{"compound": "Ca2HfZrO6", "space_group": "P4/mmm", "method": "GGA-PBEsol", "volume [Å³/atom]": 13.6}